Calculated properties

| Compound | Symmetry | System | Functional | Remark | Result |
|---|---|---|---|---|---|
| C | Fd-3m | vacancy of C next to interstitial H, charge -1, spin 1, about C3v symmetry, nucleus: C with 3 C at 1.49 to 1.50 Å, with the most spin, mean of 3 alike | PBEsol on HSE06 geometries | - | isotropic ¹³C hyperfine coupling a 94.5 MHz; axial ¹³C hyperfine coupling b (A∥ = a + 2b) 25.1 MHz; net spin on the atom (in its Voronoi cell) 0.451 electrons |
| surface reaction cyclo[CH(SiH3)CHCHCHCH]* → cyclo[CH(SiH2)CHCHCHCH]* + H* over the Si-terminated (111) plane of NiSi2 | - | - | rev-vdW-DF2 | this method missed its lab check | activation barrier from the adsorbed reactant 1.44 eV; energy of the transition state relative to the gas-phase reactant 0.11 eV |
| decomposition of adsorbed Rh(hfac)(CO) to adsorbed Rh(CO) and adsorbed hexafluoroacetylacetonate on Rh(211) | - | hfac: hexafluoroacetylacetonate | rev-vdW-DF2 | this method puts whole depositions too far uphill | reaction energy (each species adsorbed separately) -0.12 eV |
| gaseous AlH2(dmap) | - | 10 Pa in 100 Pa of N2, dmap: 1-dimethylamino-2-propoxide | unimolecular rate theory on PBE0-D3(BJ) | the same calculation in ωB97M-V missed its lab check on main-group rates | log10 of the total one-step unimolecular decomposition rate in s⁻¹ (100 °C) -17.2; log10 of the total one-step unimolecular decomposition rate in s⁻¹ (200 °C) -10.8; log10 of the total one-step unimolecular decomposition rate in s⁻¹ (300 °C) -6.6; log10 of the total one-step unimolecular decomposition rate in s⁻¹ (400 °C) -3.6; temperature at which the total one-step unimolecular decomposition rate reaches 0.01 s⁻¹ 455 °C |